Compound; Method; Remark; Reaction energy (each species adsorbed separately) [eV]
the reaction cyclo[C(C(C)(CH3))CCC(CH2)CHCH]* → cyclo[C(C(C)(CH3))CCC(CH)CHCH]* + H* on Ru(0001); optB88-vdW//rev-vdW-DF2; not checked against measurements; 0.46
the reaction BO* → B* + O* on Mo(111); rev-vdW-DF2; not checked against measurements; 0.33